DFT results

## Ta4W2CN5 [Pm], O_{N} (site 5 of 5), 1/10 substitution
WC results
electronic density of states near the Fermi level (within about 0.4 eV): 0.345 states/eV per atom